crystal	symmetry	system	theory	remark	result
low quartz (SiO2)	-	Os on the Si site (OsSi), charge -1, spin 3/2, about C2 symmetry, nucleus: Si with 4 O at 1.60 to 1.63 Å, 3.01 Å from the atom with the most spin, mean of 2 alike	DD-PBE0 on HSE06 geometries	the isotropic part lacks core polarization	isotropic ²⁹Si hyperfine coupling a -2.79 MHz; axial ²⁹Si hyperfine coupling b (A∥ = a + 2b) -0.76 MHz
layered hexagonal AlN co-doped with 8.33 cat% B and 8.33 cat% Y, held flat	-	stress-free, one quasi-random Al40B4Y4N48 cell	DFT (LDA)	the same calculation in HSE06 missed its lab check	calculated band gap (counting any defect levels) 2.7 eV
amorphous In-Ga-Zn oxide (In:Ga:Zn = 1:4:1)	-	O atom (bonded to 2 Ga and 1 Zn; 3.05 Å from the defect) at an O vacancy holding one H (charge -1; as H on metal; the missing O was bonded to 1 In, 2 Ga and 1 Zn; nearest metals Zn at 2.1 Å, In at 2.2 Å, Ga at 2.2 Å, Ga at 2.8 Å and Zn at 3.1 Å)	LAK on r2SCAN geometries	such values missed their lab check; a learned potential made the glass; it may ionize in a larger cell; metals trap two of the electrons, and in HSE06 such forms are almost never as stable as charge +1	quadrupole coupling C_Q of ¹⁷O 5.29 MHz
hydrolysis of the Si–N bond in the silicon nitride cluster model Si(OH)3-NHSiH3 by water in aqueous solution	-	2 further explicit waters, in pure water, associative path	r2SCAN-D4/SMD//B3LYP-D4	this method missed its lab check; ωB97M-V's Si-N barriers are far below those from measured etch rates	Gibbs energy barrier at 25 °C (largest rise from the reactants or any minimum reached first) 73.4 kJ/mol; log10 of the Eyring rate per bond in s⁻¹ (25 °C, in pure water) -0.1
polar orthorhombic (Pca21) HfO2 with La on 6.25% of the cation sites and Nb on 6.25% of the cation sites	-	(001) film at +2% biaxial strain, one quasi-random Hf28La2Nb2O64 cell, uniform polarization reversal with oxygen crossing the cation planes, through Pbcm	DFT-PBEsol	the same calculation in r2SCAN+rVV10 missed its lab check; real films switch at far lower fields	intrinsic coercive field from the path's steepest slope (forward) 16.7 MV/cm; intrinsic coercive field from the path's steepest slope (backward) 16.4 MV/cm
reaction Pt(CH3)3Cp(g) + 8 N2H4(g) → Pt(s) + 8 HCN(g) + 7 H2(g) + 8 NH3(g)	-	-	CCSD(T) with measured sublimation enthalpies	-	reaction enthalpy at 298 K -3.39 eV
InGaZnO4 in the amorphous phase	-	O atom (bonded to 2 In and 2 Ga; 3.56 Å from the defect) at an O vacancy holding one H (charge -1; as H on metal; the missing O was bonded to 3 In and 1 Zn; nearest metals In at 2.1 Å, In at 2.1 Å, In at 2.4 Å, Zn at 2.4 Å and Zn at 3.0 Å)	LAK on r2SCAN geometries	such values missed their lab check; a learned potential made the glass; it may ionize in a larger cell; metals trap two of the electrons, and in HSE06 such forms are almost never as stable as charge +1	quadrupole coupling C_Q of ¹⁷O 1.63 MHz
Ca-doped, O-deficient tetragonal Hf0.75Zr0.25O2 (P42/nmc) with Ca on 3.12% of cation sites and compensating vacancies on 1.56% of O sites	-	stress-free, one quasi-random Hf23Zr8CaO63 cell	DFT-r2SCAN	the same calculation in r2SCAN+rVV10 missed its lab check; linear only in small fields; functionals disagree widely	mean static permittivity (at fixed strain) 87.5; lowest principal static permittivity (at fixed strain) 19.5; middle principal static permittivity (at fixed strain) 87.2; highest principal static permittivity (at fixed strain) 155.7
BiSbTe3	P2/m	Hf on the Sb site (HfSb), an ordered alloy	HSE06 + a hydrogenic model with r2SCAN's band mass	an unsure finite-size correction; spin-orbit coupling matters here, and is left out; less sure for a partly filled d or f shell; this method missed its lab check	transition level above valence band (+1/0) 0.63 eV; transition level below conduction band (+1/0) 0.00 eV
tantalum-doped R3m InGaZnO4 with a dopant concentration of 1.4×10²¹ cm⁻³ (11.1% of the zinc sites)	-	crystal with Ga and Zn in separate layers, periodic array of neutral dopants, at the undoped r2SCAN lattice, site symmetry m, no spin-orbit coupling	DFT-r2SCAN	not checked against measurements; another form is close in energy, and other methods may prefer it	band velocity relative to the undoped band's (corrected for the array's band folding, at the Fermi surface) 1; spectral weight kept by the unfolded band (at the Fermi surface) 95 %; share of the band on Ta (at the Fermi surface) 1.6 %; share of the band on the replaced atom before doping (at the Fermi surface) 1.1 %
gallium arsenide GaAs	-	V_As, charge +1	r2SCAN + T-matrix	not checked against measurements; the defect's scattering is probably a little low; a charged defect's resonance can depend on the cell's size; a lower structure may have been missed; this charge state may not be the stable one	lowest resonant phonon-scattering frequency (sharp or broad, from the scattering phase shifts) 1.6 THz
surface reaction SiHCl3* → SiCl3* + H* on silicon-terminated tetragonal MoSi2(112) precovered with 2.4 (CH3)3CN/nm²	-	1.65 nm² cell	rev-vdW-DF2	this method missed its lab check on clean surfaces' barriers; the barrier may be too low, as DFT didn't follow the whole path	activation barrier from the adsorbed reactant 0.61 eV; energy of the transition state relative to the gas-phase reactant 0.24 eV
transition state of the gas-phase protolysis Mo(CH2CHCH2)Cp(CO)2 + (CH3)2NNH2 → Mo(CH3N(CH3)NH)Cp(CO)2 + CH3CHCH2	-	singlet path	ωB97X-D3(BJ)	-	magnitude of the imaginary frequency 1298 cm-1; total Hirshfeld charge on the first reactant's atoms 0.02 e
ZrSiO4	I41/amd	Al on Si's site next to interstitial H, charge +1, spin 1/2, about C1 symmetry, nucleus: Al with 4 O at 1.68 to 1.81 Å, part of the defect, 1.81 Å from the atom with the most spin	DFT-HSE06	the isotropic part lacks core polarization	principal ²⁷Al hyperfine value (smallest in size) -18.1 MHz; principal ²⁷Al hyperfine value (middle in size) -22.2 MHz; principal ²⁷Al hyperfine value (largest in size) -22.9 MHz
Al8SbAs7	F-43m	Sn on Al's site, an ordered alloy, on the 16e site with 4 As neighbours at a mean 2.48 Å	DFT-HSE06	this method missed its lab check	transition level above valence band (+1/0) 1.62 eV; transition level below conduction band (+1/0) 0.05 eV
Si–C bond cleavage by HF in the low-k organosilicate cluster model Si(OH)3-CH3 in aqueous solution	-	no further explicit waters, etchant at 1 mol/L, associative path	LC-ωPBE-D3(BJ)/SMD//B3LYP-D4	this method missed its lab check	Gibbs energy of the reactant complex relative to the separated reactants (25 °C) 3.4 kJ/mol; Gibbs energy of the first transition state relative to the separated reactants (Si-F forms and H transfer, 25 °C) 100.2 kJ/mol; Gibbs energy of the intermediate relative to the separated reactants (adduct, 25 °C) 59.0 kJ/mol; Gibbs energy of the second transition state relative to the separated reactants (Si-C breaks and H transfer, 25 °C) 159.8 kJ/mol; Gibbs energy of the product complex relative to the separated reactants (25 °C) -105.8 kJ/mol
Ta	Im-3m	vanadium (V, which isn't a vacancy) on Ta's site next to a vacancy of Ta, in the lowest form on its migration path	DFT-r2SCAN	a rival form or path lies close; the same calculation in PBEsol missed its lab check	relaxation volume -11.9 Å³
a-La2O3/a-HfO2 interface with a nearby oxygen vacancy	-	2.2 Å into the amorphous HfO2 from interface 2, at a site bonded to 4 Hf	DFT-HSE06	one site in one model; a metastable level; the glass itself may hold the carrier; the defect moves or rebonds away from this site; not converged with the cell's size; a lower structure may be missing; this method missed its lab check; includes rebonding	vertical level above valence band of amorphous La2O3 (charge +1 to +2) 1.86 eV; mass-weighted displacement ΔQ between the charge states (+2/+1) 22.4 amu^½ Å
Si(001) with an overlayer of Si4O5N2	-	O atom (bonded to 2 Si at 1.62 to 1.64 Å with an angle of 167°; 5.4 Å from the defect's centre; 0.5 Å into the amorphous Si4O5N2 from the interface) at an N vacancy (charge 0; spin moment 1 μB; 1.6 Å into the amorphous Si4O5N2 from the interface) in a stack	PBEsol ΔSCF on HSE06 geometries	atoms' shifts narrowly missed their lab check; one small model of the interface; the carrier is trapped on other atoms nearby	initial-state part of the O 1s shift (relative to the same atom without the defect) -0.05 eV; final-state (screening) part of the O 1s shift (relative to the same atom without the defect) 0.00 eV
single-layer AlGaSSe2 with the α-In2Se3 structure, layer sequence Se–Al–S–Ga–Se from the bottom	-	the polar form is the one with its fourfold metal below, lowest form kept from a search in a 2×1 cell, on the polar form's lattice, space group P3m1	r2SCAN+rVV10	not checked against measurements; the polar form has no barrier to reversal; only roughly relaxed, and may have returned to the polar or another known form	energy relative to the polar form -291.00 meV per 5-atom cell; magnitude of the electrostatic potential step across it 1.95 V; thickness between its outer atomic planes 6.02 Å
bare silicon (100) with p(2×2) dimer buckling	-	one impact of a neutral 25 eV Ar atom, incident at 55° from the normal, on a line that passes 0.80 Å from Si at the top and 1.31 Å from Si 1.4 Å below the top, slab at 0 K, depths below the host's highest atom, negative above it	r2SCAN molecular dynamics	one trajectory, not a mean	kinetic energy of the slab (at 43.6 fs) 12.67 eV; kinetic energy of the slab (at 72.8 fs) 7.84 eV; kinetic energy of the slab (at 102.1 fs) 4.42 eV; kinetic energy of the slab (at 131 fs) 2.85 eV; kinetic energy of the slab (at 160.1 fs) 4.46 eV; kinetic energy of the slab (at 201.3 fs) 5.42 eV
amorphous oxide of Ga and Zn in the atomic ratio 5:1	-	Ga atom (bonded to 4 O and 1 H; to 6 O without the defect; 2.13 Å from the defect) at an O vacancy holding one H (charge +1; as H on metal; the missing O was bonded to 3 Ga; nearest metals Ga at 1.8 Å, Ga at 2.3 Å, Ga at 3.1 Å, Zn at 3.1 Å and Ga at 3.5 Å)	DFT-r2SCAN	such values missed their lab check; a learned potential made the glass; the sign means little, as η is near 1	quadrupole coupling C_Q of ⁷¹Ga 16.5 MHz; field-gradient asymmetry η 0.94
TiSi2	Fddd	free-standing 1.24 nm thick (111) film, with a the shortest axis and c the longest, 20 atomic layers, both faces Si-terminated and cut 0.28 Å above the next Si layer, with 4.4 Cl atoms/nm² adsorbed in an ordered layer on the top face, 300 K, current along [1-10]	PBEsol on rescaled r2SCAN geometries	not checked against measurements; for the clean film: partly reconstructed from the ideal cut	ratio to the clean film's ballistic conductance (along the same crystal direction) 0.916
B_Ti in a-Ru50Ti50	-	mean over sites	DFT-r2SCAN	a learned potential made the glass	Bader charge of B -0.58 e; Bader volume of B 10.5 Å³; magnetic moment of B 0 μB; distance from B to its nearest atom 2.23 Å
the gas-phase dissociative electron attachment e⁻ + InMe(OtBu) → InMe + OtBu⁻	-	-	CCSD(T)//ωB97X-D3(BJ)	not checked against measurements	thermochemical threshold energy at 0 K 0.12 eV
CH3C(CH2)CH3 adsorbed on Al/Cu-terminated θ-CuAl2(101)	-	-	optB88-vdW//rev-vdW-DF2	the same calculation in rev-vdW-DF2 missed its lab check	adsorption energy (negative if bound) -0.52 eV; formation energy (against CH4(g) and H2(g)) 2.75 eV
interstitial Co inside the layer in free-standing monolayer 1T-HfS2	-	-	r2SCAN+rVV10	the same atoms are lower as another defect; not checked against measurements	formation energy when neutral (from hcp Co) 1.33 eV
polar Pca2₁ phase of HfO2 with 6.25 cat.% Y and compensating vacancies on 1.56% of O sites	-	(111) film at +1% biaxial strain, one quasi-random Hf30Y2O63 cell, uniform polarization reversal through the tetragonal structure	DFT-PBEsol	not checked against measurements; the tetragonal structure is distorted	switching barrier 55.6 meV per formula unit; energy of the reversed state relative to the start, with the dopants left in place 14.1 meV per formula unit; spontaneous polarization (half the charge switched along c) 47.4 μC/cm²
the gas-phase dissociative electron attachment e⁻ + SbH2(NiPr2) → SbH(NiPr2)⁻ + H	-	-	PBE0-D3(BJ)//ωB97X-D3(BJ)	not checked against measurements	thermochemical threshold energy at 0 K 1.44 eV
gas-phase dissociation W(CO)4(py) → W(CO)3(py) + CO	-	py: pyridine	PBE0-D3(BJ)//ωB97X-D3(BJ)	not checked against measurements	bond dissociation energy at 0 K 1.95 eV
amorphous oxide of In and Zn in the atomic ratio 1:5	-	In atom (bonded to 5 O; 3.20 Å from the defect) at an O vacancy with one H 2.6 Å away (charge +1; as H on metal; the missing O was bonded to 1 In and 3 Zn; the metals nearest to the vacant site are Zn at 2.4 Å, Zn at 2.6 Å, Zn at 2.7 Å, In at 2.9 Å and Zn at 3.1 Å)	LAK on r2SCAN geometries	such values missed their lab check, which had only other elements; a learned potential made the glass; includes a lasting rearrangement of the glass	quadrupole coupling C_Q of ¹¹⁵In -194 MHz
O interstitial near the amorphous Al2O3/bixbyite In2O3(001) interface	-	2.7 Å into the amorphous Al2O3 from interface 2, bonded to 1 Al + 1 In + 1 O at charge +2, bonded to 2 Al + 2 In at charge -2	DFT-r2SCAN	one site in one model; shallow levels aren't counted; the defect moves or rebonds away from this site; its depth differs with its charge	stable charge with the Fermi level at the VBM of bixbyite In2O3 2 e; stable charge with the Fermi level at the CBM of bixbyite In2O3 -1 e